First-principles data

GGA-PBE predicts that monoclinic Ni3Cu3Sn2 (Pm) has a D(E) averaged from about 0.2 eV below to about 0.2 eV above EF of 0.490 states/eV per atom.
rSCAN gives monoclinic SiC (Cm) (uniaxial [010] strain of +1.6%) a D(E) averaged from about 0.2 eV below to about 0.2 eV above EF of 0.191 states/eV per atom.